Computed values

SrAg2F8 (I422); HSE06; refractive index n (λ = 589 nm): 1.618; absorption index k at 589 nm: 0.000; refractive index n (λ = 193 nm): 1.675; absorption index k at 193 nm: 2.124
TiAg6Al (Pmm2); PBEsol (remark: doubtful); refractive index n (λ = 589 nm): 3.613; refractive index n (λ = 193 nm): 1.096
Co4 Fe4 Ni1 Re1 (P4mm); PBEsol (remark: doubtful); refractive index n (λ = 589 nm): 3.563; absorption index k at 589 nm: 4.294; absorption index k at 193 nm: 1.889
Hg1 Pb3 Te4 (P4/mmm), pressure: 6 GPa; PBEsol (remark: doubtful: two programs disagree under PBEsol); refractive index n (λ = 589 nm): 4.060
Mg1 Mn2 Rh3 (P4/mmm); r²SCAN (remark: doubtful: two programs disagree under PBEsol); refractive index n (λ = 589 nm): 2.334
Re3Fe3Ga2 (Pmmm); PBEsol; refractive index n (λ = 589 nm): 3.686; refractive index n (λ = 193 nm): 1.704
Al2 Pb1 Rb2 Sn1 (P4mm); PBEsol; refractive index n (λ = 589 nm): 2.981; refractive index n (λ = 193 nm): 0.309; absorption index k at 193 nm: 1.430
Al1 As1 N1 Sb1 (P3m1); BEEF-vdW (remark: doubtful); refractive index n (λ = 589 nm): 3.315